First-principles data

MoPtTi2 (P4/mmm) was studied in optB88-vdW, where its incompressibility equals 188 GPa.
Within MACE-MPA-0 (machine-learned potential), Ir6NiRu (Cmmm) is found to have an incompressibility of 383 GPa.
Within PBEsol, NpP (Fm-3m) is found to have an incompressibility of 104 GPa.
Ti2Ag2CoCuAl2 (P-4m2) was studied in PET-OMat-S (machine-learned potential), where its incompressibility equals 129 GPa.
BaGaPd (P21/c) was studied in SevenNet-0 (machine-learned potential), where its incompressibility equals 27 GPa.
Mg3Ti4 (I4/mmm) was studied in MACE-MPA-0 (machine-learned potential), where its incompressibility equals 69 GPa.
Within GFN1-xTB (tight binding), S4Se4TiW3 (P3m1) is found to have an incompressibility of 56 GPa.
CuNi2Sn (P4/mmm) was studied in PET-OMat-S (machine-learned potential), where its incompressibility equals 147 GPa.
Within PBEsol, ZrTiSi (P-62m) is found to have an incompressibility of 146 GPa.
Fe3Ni2Pd2Pt (Amm2) was studied in PET-OMat-S (machine-learned potential), where its incompressibility equals 158 GPa.
NbSTe (F-43m) (in the unit cell of PtSTe) was studied in SevenNet-0 (machine-learned potential), where its incompressibility equals 40 GPa.
Within r2SCAN, GaIn3N3As (P3m1) is found to have an incompressibility of 108 GPa.
AlC2Cr2Ta (P63/mmc) was studied in r2SCAN, where its incompressibility equals 181 GPa.
BiTlF6 (R-3) was studied in AM05, where its incompressibility equals 19 GPa.
Within PET-OMat-S+D3(BJ) (machine-learned potential), In3N7Sc4 (I4mm) is found to have an incompressibility of 187 GPa.
IrNdSb (I41md) was studied in SevenNet-l3i5 (machine-learned potential), where its incompressibility equals 99 GPa.
Within PBEsol, HfPtMn (I4mm) is found to have an incompressibility of 164 GPa.
Within r2SCAN, MgSe4Zn3 (P-43m) is found to have an incompressibility of 61 GPa.
TaRh2Al5 (I4/mmm) was studied in PET-OMat-S (machine-learned potential), where its incompressibility equals 142 GPa.
Within MACE-MPA-0+D3(BJ) (machine-learned potential), Al3As4In2P (Imm2) is found to have an incompressibility of 77 GPa.
Na2Cd2PSb (R3m) was studied in r2SCAN, where its incompressibility equals 43 GPa.
GeTa2Ti (Cmcm) was studied in PBEsol, where its incompressibility equals 182 GPa.
Within PBEsol, LiYbS2 (R-3m) is found to have an incompressibility of 56 GPa.
Within HSE06+D3, Ne (Fm-3m) (remark: doubtful: the pseudopotential, basis or grid may have caused an error) is found to have an incompressibility of 5 GPa. In the lab, Ne (fcc, Fm-3m) shows a bulk modulus of 1.1 GPa (low temperature).